DFT results

| crystal | space group | case | theory | remark | result |
|---|---|---|---|---|---|
| Cr | Im-3m | Mn substituting for Cr, 1 in 32 | r2SCAN+rVV10 | doubtful | spin polarization ratio near the Fermi energy 21.50 %; total magnetization of the cell 0.428 μB; highest spin moment of any atom 3.204 μB |
| Fe2Pd3Au | P4/mmm | (110) surface, 7.7 Å film | GGA-PBEsol | doubtful | spin polarization ratio near the Fermi energy -63.23 % |